When N_S (site 4 of 4) in ReMo2WS8 (space group Imm2, orthorhombic) (with 12.5% nitrogen) is calculated with optB88-vdW, the DOS near E_F (about ±0.4 eV) is 0.105 states/eV per atom. We ran SCAN on S_N (site 1 of 2) in Hf2CN (space group P2/m, monoclinic) (1-in-6 replacement) and found that its DOS near E_F (about ±0.4 eV) is 0.241 states/eV per atom. We ran MS2 on Se_N in NbTaCN (space group P3m1, trigonal) (with 11.1% selenium) and found that its DOS near E_F (about ±0.4 eV) is 0.473 states/eV per atom. When neutral Ge_Si in CdLi2SiGe2 (space group R3m, rhombohedral) (periodic cell with 24 atoms) is calculated with LDA, the DOS near E_F (about ±0.4 eV) is 0.220 states/eV per atom. We ran PBEsol on Hf4TlSn2 (space group Cmmm) and found that its DOS near E_F (about ±0.4 eV) is 0.539 states/eV per atom and its excess enthalpy over a mechanical mixture of P6/mmm Hf4Tl3 and P6/mmm Hf4Sn3 is -7.096 meV/atom. When Te_S (next to 3 Mo) in VMoS4 (space group P-6m2, hexagonal) (1-in-16 replacement) is calculated with LDA, the DOS near E_F (about ±0.4 eV) is 0.405 states/eV per atom, the spin polarization near the Fermi level is -8.95 %, the net spin magnetic moment per cell is 1.488 Bohr magnetons and the highest spin magnetic moment among all atomic sites is 0.381 Bohr magnetons. When a neutral Ti vacancy (next to 6 N) in Ti2VCN2 (space group P3m1) (24-atom cell) is calculated with LDA, the DOS near E_F (about ±0.4 eV) is 0.353 states/eV per atom. We ran PBEsol on ordered Hf0.75Ti0.25 (space group Imm2, orthorhombic) and found that its DOS near E_F (about ±0.4 eV) is 1.026 states/eV per atom, its direction-averaged Drude plasma frequency is 3.903 eV, its orientationally averaged ρλ figure of merit is 13.54 10⁻¹⁶ Ω m² and its mixing enthalpy (reference states: Hf and Ti, both in space group P63/mmc) is 29.35 meV/atom. When PtRu5 (space group Pmmn, orthorhombic) is calculated with PBEsol+SOC, the DOS near E_F (about ±0.4 eV) is 0.965 states/eV per atom. When Pt_Pd in Cd3Pd (space group Pm-3m, cubic) (1-in-8 replacement) is calculated with SCAN, the DOS near E_F (about ±0.4 eV) is 0.307 states/eV per atom. When MoVS2Se2 (space group P3m1, trigonal) is calculated with PBE+D3(BJ), the DOS near E_F (about ±0.4 eV) is 0.290 states/eV per atom, the spin polarization near the Fermi level is -20.73 % and the highest spin magnetic moment among all atomic sites is 0.728 Bohr magnetons. We ran r2SCAN on SnGeSc2In2Se8 (space group C222, orthorhombic) and found that its DOS near E_F (about ±0.4 eV) is 0.184 states/eV per atom. When NbWMo2Se8 (space group P-6m2) is calculated with r²SCAN+rVV10, the DOS near E_F (about ±0.4 eV) is 0.225 states/eV per atom. We ran r²SCAN+rVV10 on Sn2Au (space group Pbca, orthorhombic) and found that its DOS near E_F (about ±0.4 eV) is 0.360 states/eV per atom. When copper(II) oxide (CuO) (space group P42/mmc, tetragonal) (at a (001) biaxial strain of +1%) is calculated with PBEsol, the DOS near E_F (about ±0.4 eV) is 0.580 states/eV per atom. When neutral v_Co (site 1 of 2) in NiCo3Si8 (space group Pmmm, orthorhombic) (periodic cell with 24 atoms) is calculated with r2SCAN, the DOS near E_F (about ±0.4 eV) is 0.233 states/eV per atom. We ran LDA on P substituting for S (next to 1 Nb and 2 W) in Nb2WMoS8 (space group Pmm2) (1 in 16) and found that its DOS near E_F (about ±0.4 eV) is 0.481 states/eV per atom. We ran PBE on the (11-20) face of NiAs-type chromium antimonide (film 8.0 angstroms in thickness) and found that its DOS near E_F (about ±0.4 eV) is 0.618 states/eV per atom, its spin polarization near the Fermi level is 42.55 % and its highest spin magnetic moment among all atomic sites is 3.311 Bohr magnetons. When a neutral O interstitial in Mg (space group Fm-3m) (27-atom cell) is calculated with PBEsol, the DOS near E_F (about ±0.4 eV) is 0.472 states/eV per atom. When neutral v_Au (site 3 of 3) in Sn6CoAu5 (space group P-3m1, trigonal) (periodic cell with 36 atoms) is calculated with PBEsol, the DOS near E_F (about ±0.4 eV) is 0.461 states/eV per atom. We ran LDA on WMoGeSi3 (space group P4mm) and found that its DOS near E_F (about ±0.4 eV) is 0.149 states/eV per atom. We ran r2SCAN on Pb_Ta (site 2 of 2) in ordered Ta0.75Nb0.25C (space group Cmmm, orthorhombic) (1-in-12 replacement) and found that its DOS near E_F (about ±0.4 eV) is 0.319 states/eV per atom. We ran RPBE on ordered Si1.5Sn0.5C (space group Cm, monoclinic) (remark: doubtful) and found that its DOS near E_F (about ±0.4 eV) is 0.110 states/eV per atom. We ran PBEsol on As substituting for Si (site 5 of 11) in PbSi11 (space group P3m1) (1 in 44) and found that its DOS near E_F (about ±0.4 eV) is 0.150 states/eV per atom. We ran r²SCAN+D3(BJ) on I_S in HfSTe (space group P3m1, trigonal) (1-in-9 replacement) (remark: doubtful) and found that its DOS near E_F (about ±0.4 eV) is 0.195 states/eV per atom. We ran LDA on NiFe3Lu2B4C2 (space group C222, orthorhombic) and found that its DOS near E_F (about ±0.4 eV) is 0.601 states/eV per atom, its spin polarization near the Fermi level is -43.70 %, its highest spin magnetic moment among all atomic sites is 1.384 Bohr magnetons and its excess enthalpy over a mechanical mixture of I4/mmm LuNi2B2C and I4/mmm LuFe2B2C is 9.707 meV/atom. We ran r2SCAN on a neutral Ga-on-P antisite in GaAlPN (space group Pmm2) (32-atom cell) and found that its DOS near E_F (about ±0.4 eV) is 0.145 states/eV per atom. When neutral v_N in GaInNAs (space group R3m, rhombohedral) (biaxially strained by -1% in the (0001) plane (ordered-cell indices), supercell of 28 atoms) is calculated with PBEsol, the DOS near E_F (about ±0.4 eV) is 0.203 states/eV per atom. When neutral Se_Pt (site 1 of 4) in Pt4SSe3Te4 (space group P3m1, trigonal) (periodic cell with 36 atoms) is calculated with PBE+D3(BJ), the DOS near E_F (about ±0.4 eV) is 0.359 states/eV per atom. When a neutral In vacancy in Zr2InC MAX phase (space group P63/mmc) (32-atom cell) is calculated with PBEsol, the DOS near E_F (about ±0.4 eV) is 0.427 states/eV per atom. We ran r2SCAN on neutral Mo_W in MoW2NbSe8 (space group P-6m2, hexagonal) (periodic cell with 36 atoms) and found that its DOS near E_F (about ±0.4 eV) is 0.227 states/eV per atom. When As_S in ordered NbS0.5Se1.5 (space group P3m1, trigonal) (1-in-4 replacement) is calculated with optB88-vdW, the DOS near E_F (about ±0.4 eV) is 0.665 states/eV per atom.